indium phosphide InP [F-43m, cubic], hydrogen hopping between interstitial positions, zinc-blende, +1 charge state by DFT-r2SCAN => 3D migration energy barrier E_m 0.91 eV
Ga2GeTe [I-42d, tetragonal], silicon substitutional on gallium by DFT-HSE06 => (+/0) defect level above the top of the valence band 1.13 eV, (+/0) defect level below the bottom of the conduction band 0.00 eV
titanium nickel phosphide TiNiP [Pnma, orthorhombic], (001)-oriented surface, terminated by Ti over P by DFT-r2SCAN => electron work function 3.76 eV
α-PbO2-type GeO2 [Pbcn], N on O's site by r²SCAN with HSE06 band edges => unpaired electron number in the q = +3 state 0.00, unpaired electron number in the q = +2 state 1, unpaired electron number in the q = +1 state 0.00, unpaired electron number in the q = 0 state 1, unpaired electron number in the q = -1 state 0.00
SrPTe3 [P21/c], Sr vacancy by r²SCAN+rVV10 with HSE06 band edges (remark: further charges may be stable) => emission linewidth at 300 K for electron capture by the -1 charge state 0.39 eV
MgZnTeSe [R3m], N on Te's site, in the growth that favours it most by r²SCAN+rVV10 with HSE06 band edges => formation energy (E_F = E_g/2) 1.67 eV
BaSi(PO4)2(100) surface [C2/m, monoclinic], terminated by O over O by DFT-r2SCAN => Δz of surface O (positive away from the slab center) 0.10 Å
GaAlTe3 [Cc], interstitial Te by r²SCAN+rVV10 with HSE06 band edges => unpaired electron number in the q = +2 state 0.00, unpaired electron number in the q = +1 state 1, unpaired electron number in the q = 0 state 0.00
(Ga0.625Sb0.375)2O3 [C2/m, monoclinic], statistically disordered mixed crystal by DFT-r2SCAN (remark: The cell didn't keep the structure that is given, since its atoms moved up to 1.7 Å from their sites, so its values are those of a distorted form) => mean Ga–O bond distance in the given structure 2.07 Å, mean Sb–O bond distance in the given structure 2.34 Å
wolframite-type ScNbO4 [P2/c, monoclinic] by DFT-r2SCAN => hull distance 0.0 meV atom⁻¹, E_coh per atom 7.00 eV per atom, mass per unit volume 4.80 g/cm3
ordered Mg0.75Zn0.25O [P4/mmm, tetragonal], lithium substitutional on zinc by DD-RSH-CAM (remark: further charges may be stable) => (+/−) defect level above the top of the valence band 0.78 eV, (+/−) defect level below the bottom of the conduction band 5.71 eV
La2NCl3(110) surface [Ibam, orthorhombic], terminated by a half layer of Cl over Cl, from the bulk band edges by DFT-r2SCAN => IP 6.19 eV
L12 ScGa3(110) surface, terminated by 2 Ga over ScGa by DFT-r2SCAN => electron work function 4.21 eV
Sr3WO6 [R-3], self-trapped electron by DFT-r2SCAN => trapping energy E_trap 0.57 eV, energy level below the conduction band minimum 1.48 eV, structural distortion energy ΔE_dist 0.91 eV
ScAsS [Pnma], (102) surface, ending in As over S by DFT-r2SCAN => electron work function 5.25 eV
m-ZrO2, niobium substitutional on zirconium neighboring a vacancy on the zirconium sublattice by DFT-HSE06 (remark: the host may rearrange around Nb_Zr–v_Zr(0); the host may rearrange around v_Zr(0); v_Zr can rearrange into a lower defect) => binding energy of the complex (neutral defects, isolated defects minus complex) 2.40 eV